| Compound | System | Functional | Remark | Net Ir growth per cycle (100 °C) [atoms/nm²] | Net Ir growth per cycle (200 °C) [atoms/nm²] | Net Ir growth per cycle (300 °C) [atoms/nm²] | Net Ir growth per cycle (400 °C) [atoms/nm²] |
|---|---|---|---|---|---|---|---|
| thermal ALD of Ir on Ir(111) from Ir(CH2CHCHCH2)Cp, then CH3CH(CH3)OH | doses: 10 Pa for 2 s then 100 Pa for 10 s, with 5 s purges | a mean-field microkinetic model on r²SCAN+rVV10//rev-vdW-DF2 (worse than guessing on published processes) | this model missed its lab check; the model has no sink for the precursor's carbon, so any that stays limits growth; no growth of Ir, with solid C favoured; that may be false, as this functional puts deposition too far uphill | 0.00 | 0.00 | 0.00 | 0.00 |